First-principles data

HSE12s predicts that Li₃ClI₂ (Imm2, orthorhombic) (biaxial ε∥ = +0.75%, (001) plane) has a theoretical smallest direct gap of 5.295 eV.